DFT results

- clean TiN(100), WF6 adsorbed on a full inhibitor layer of aniline (bound by aniline → C6H6N* + ½ H2; 4.5 per nm²), less one molecule per cell,, cell footprint 1.78 nm²: r2SCAN+rVV10 (remark: it binds more strongly between the inhibitors; the adsorbed precursor is ionized, so this holds only at about one per cell) shortest distance from the molecule's F to an inhibitor's H 2.41 Å, height of the precursor's W above the undisturbed layer's top heavy atom 1.6 Å, net Bader charge of the adsorbed molecule -0.45 e